DFT results

Formula; Space group; System; Theory; Remark; Formation energy [eV per atom]
tetragonal Ba2 Se4 Ti1; #139; -; PET-OMat-S (machine-learned potential); -; -1.62
orthorhombic Mo2 V3 W3; #71; -; mBEEF; doubtful: it includes the strain energy of another functional's geometry; -0.13
tetragonal As5 B1 Ga2 In2; #119; -; DFT-PBEsol; -; -0.04
orthorhombic K2 Li1 Na3 Ni2 O4; #21; -; hybrid DFT (HSE06); -; -1.23
monoclinic Ba3 Bi4 In2; #12; -; DFT-PBEsol; -; -0.67
orthorhombic Co1 Cu4 Mo2 Nb6 Ni3; #42; -; hybrid DFT (HSE06); doubtful: it includes the strain energy of another functional's geometry; 0.12
tetragonal Hf1 Nb1 Sn1; #139; -; hybrid DFT (HSE06); doubtful: it includes the strain energy of another functional's geometry; -0.39
cubic Ir1 Ta1 Zn2; #216; -; rVV10; doubtful: it includes the strain energy of another functional's geometry; -0.22
orthorhombic Al4 Au2 Ca2 Pd1 Pt1; #38; -; PET-MAD-S 1.6 (machine-learned potential); -; -0.83
orthorhombic H1 Rh1 S2; #31; 2D sheet, 1 layer; TPSS; doubtful: it includes the strain energy of another functional's geometry; -0.28
monoclinic Ge1 Pd1 Pt1 Si3 V6; #6; -; DFT-PBEsol; -; -0.44
VCoNi2Si5; Imm2; -; r2SCAN+rVV10; -; -0.42
trigonal Al2 O6 W1; #162; -; revTPSS; doubtful: it includes the strain energy of another functional's geometry; -2.56
Ti5MoCu2; I4/mmm; -; hybrid DFT (HSE06); doubtful: it includes the strain energy of another functional's geometry; 0.02
orthorhombic Co3 Fe4 Ni2 Pt1; #38; -; MACE-MPA-0 (machine-learned potential); -; -0.04
MnNiS4; C2/m; sheet, 1 layer; hybrid DFT (HSE06); doubtful: it includes the strain energy of another functional's geometry; -0.40
hexagonal Ga1 La1 Rh1; #194; -; hybrid DFT (HSE06); doubtful: it includes the strain energy of another functional's geometry; -0.90
trigonal Ag6 Au5 In3; #156; -; r2SCAN+SOC; doubtful: it includes the strain energy of another functional's geometry; 0.02
tetragonal Al4 Se3 Te1 Zr4; #107; -; DFT (r2SCAN); -; -0.36
tetragonal Br1 I4 Na5; #139; -; hybrid DFT (HSE06); -; -1.52
Nb2Ta2VAl; C2/m; -; mBEEF; -; -0.05
NbCu2; I4/mmm; -; optB86b-vdW; doubtful: it includes the strain energy of another functional's geometry; 0.07
tetragonal As1 B5 N2 P2; #119; -; r2SCAN+SOC; -; -0.17
monoclinic Ag4 Ge1 Si1 Te6; #8; -; hybrid DFT (HSE06); -; -0.16